{"compound": "TaNbCo₃Cu", "space_group": "R3m", "method": "MACE-MPA-0 (machine-learned potential)", "bulk modulus [GPa]": 229}
{"compound": "CsCuC₂", "space_group": "P4₂/mmc", "method": "GW (G₀W₀@r2SCAN)", "calculated Eg (direct) [eV]": 2.951}
{"compound": "Fe₄NiGa₂", "space_group": "R3̄m", "system": "+0.75% (0001) biaxial strain", "method": "PBEsol+DMFT", "highest long-lived on-site d-electron moment in the paramagnetic (PM) phase [Bohr magnetons]": 2.003, "max. instantaneous d moment [Bohr magnetons]": 2.435}
{"compound": "Mg₂Cd₃S₄Se", "space_group": "Imm2", "method": "DFT (r2SCAN)", "formation energy from the elements [eV atom⁻¹]": -1.11}
{"compound": "Ga₂GeO₅", "space_group": "Pnnm", "system": "pressurized to 10 GPa", "method": "hybrid DFT (HSE06)", "calculated band gap [eV]": 4.77}
{"compound": "Hf3Co8Au", "space_group": "R3m", "method": "DFT (r2SCAN)", "calculated band gap [eV]": 0.00}
{"compound": "Mg₂ZrSnN₄", "space_group": "P2/m", "method": "DFT (PBEsol)", "calculated band gap [eV]": 1.45}
{"compound": "AsOF", "space_group": "P2₁", "method": "r2SCAN+D3(BJ)", "formation energy from the elements [eV atom⁻¹]": -1.72}
{"compound": "BiSbS₃", "space_group": "Cc", "method": "DFT (PBEsol)", "formation energy from the elements [eV atom⁻¹]": -0.26}
{"compound": "GaSeS", "space_group": "P1", "method": "rMGGAC", "electron effective mass m* [m₀]": 0.49}
{"compound": "LuOH", "space_group": "R3̄m", "method": "RS-DDH", "calculated Eg (direct) [eV]": 5.290}
{"compound": "rhombohedral Gd₆UO₁₂", "method": "MACE-MPA-0 (machine-learned potential)", "C44 [GPa]": 54.73, "Poisson's ratio (Voigt–Reuss–Hill average)": 0.324, "vL (polycrystal) [km s⁻¹]": 5.047, "vt (polycrystal) [km s⁻¹]": 2.577, "elastic Debye temperature θD [K]": 348.9}
{"compound": "Co₃Ni₈", "space_group": "C2/m", "method": "optB88-vdW", "remark": "doubtful: it includes the strain energy of another functional's geometry", "formation energy from the elements [eV atom⁻¹]": 0.01}
{"compound": "Ag2MoBr6", "space_group": "R-3", "system": "-0.5% uniaxial strain along [11-20]", "method": "r2SCAN+rVV10", "DOS within ~0.2 eV of EF [states/eV per atom]": 0.556, "spin polarization around the Fermi energy [%]": 96.13, "maximum spin magnetic moment on a single atom [Bohr magnetons]": 2.078, "energy difference ΔE with respect to the unstrained lattice [meV atom⁻¹]": 0.070, "uniaxial stress (tension positive) [GPa]": -0.129}
{"compound": "BaPbGa4O8", "space_group": "Pm", "method": "DFT (PBEsol)", "electron effective mass m* [m₀]": 0.47}
{"compound": "Co₆Li₂CdSi₃", "space_group": "Cmmm", "method": "DFT (r2SCAN)", "remark": "doubtful: a missing or small moment may come from starting with too little spin, or none", "formation energy from the elements [eV atom⁻¹]": -0.11}
{"compound": "SrVAsO₆", "space_group": "P312", "system": "using the BaVAsO₆ cell parameters", "method": "MGGAC", "calculated Eg (direct) [eV]": 2.295}
{"compound": "HfAl₃C₂N₂", "space_group": "C2/m", "system": "using the HfMo₃C₂N₂ cell parameters", "method": "HISS", "DOS within ~0.2 eV of EF [states/eV per atom]": 0.134}
{"compound": "TiAuIn₂", "space_group": "P4/mmm", "method": "MACE-MPA-0 (machine-learned potential)", "C44 [GPa]": 42.04, "Poisson's ratio (Voigt–Reuss–Hill average)": 0.320, "vL (polycrystal) [km s⁻¹]": 3.691, "vt (polycrystal) [km s⁻¹]": 1.900, "elastic Debye temperature θD [K]": 235.3}
{"compound": "CMn2", "space_group": "C2/m", "system": "spins 90° spiral", "method": "AM05", "remark": "doubtful: it includes the strain energy of another functional's geometry", "energy relative to the ferromagnetically initialized state [meV per Mn atom]": 37.93}
{"compound": "Sc₂SbTe", "space_group": "R3̄m", "method": "DFT (PBEsol)", "C13 [GPa]": 53.22, "C33 [GPa]": 100.2, "C44 [GPa]": 57.44, "Poisson's ratio (Voigt–Reuss–Hill average)": 0.266, "vL (polycrystal) [km s⁻¹]": 4.592, "vt (polycrystal) [km s⁻¹]": 2.592}
{"compound": "In₄GaSb₂As₃", "space_group": "Cm", "method": "DFT (r2SCAN)", "formation energy from the elements [eV atom⁻¹]": -0.32}
{"compound": "Pd₂CuIn", "space_group": "P4/mmm", "system": "-1% (110) biaxial strain", "method": "hybrid DFT (HSE06)", "DOS within ~0.2 eV of EF [states/eV per atom]": 0.167, "average Fermi velocity [10⁵ m/s]": 6.967}
{"compound": "H₄MnO₂Cl₂", "space_group": "C2/m", "system": "+1.5% uniaxial deformation along [001]", "method": "LDA+U", "remark": "not the ground state", "calculated band gap [eV]": 3.67}
{"compound": "L10 CoPt", "space_group": "P4/mmm", "system": "120° spin spiral", "method": "DFT (PBEsol)", "average nearest-neighbor distance ⟨dNN⟩ [Å]": 2.623}
{"compound": "Sr₃SnGe₅P₆", "space_group": "Cm", "system": "using the Ca₃SnGe₅P₆ cell parameters", "method": "hybrid DFT (HSE06)", "remark": "doubtful: the gap is so narrow that the bands may be crossed or inverted", "calculated Eg (direct) [eV]": 0.519}
{"compound": "Ag₂HfSe₃", "space_group": "C2/m", "system": "pressurized to 3 GPa", "method": "DFT (PBEsol)", "mean atomic volume [Å^3/atom]": 21.3}
{"compound": "YGaSnSi", "space_group": "P4/mmm", "system": "+3% (110) biaxial strain", "method": "DFT (r2SCAN)", "cell parameter a [Å]": 4.345, "cell parameter along the c axis [Å]": 9.371, "density [g/cm³]": 5.739, "average nearest-neighbor distance ⟨dNN⟩ [Å]": 2.897, "smallest first-neighbour distance of tin [Å]": 3.003, "distance from Sn to its farthest first-shell neighbor [Å]": 3.644}
{"compound": "Ca₅Pt₄", "space_group": "C2/m", "system": "+1.5% (001) biaxial strain", "method": "SevenNet-0 (machine-learned potential)", "energy difference ΔE with respect to the unstrained lattice [meV atom⁻¹]": 1.928, "mean biaxial stress (tension positive) [GPa]": 0.865}
{"compound": "CaZnPH", "space_group": "R3̄m", "method": "DFT (PBEsol)", "hole eff. mass (directional harmonic avg.) [m₀]": 0.264, "isotropic shear modulus μ (Hill approximation) [GPa]": 49.94, "Hill Young's modulus EH [GPa]": 119.7, "C11 [GPa]": 147.8, "C12 [GPa]": 39.27}
{"compound": "Ag4CuAl5", "space_group": "P4/mmm", "method": "MACE-MPA-0 (machine-learned potential)", "formation energy from the elements [eV atom⁻¹]": -0.05}
{"compound": "Pb₃Hg₃S₂Te₄", "space_group": "P4mm", "method": "DFT (PBEsol)", "calculated band gap [eV]": 0.00}